Calculated properties

rhombohedral MgZn2Be3As3H3 (space group R3) by SOGGA (remark: doubtful: the cell and its end members may not have kept one structure) → excess enthalpy over a mechanical mixture of P3m1 MgBeAsH and P3m1 ZnBeAsH 8.195 meV/atom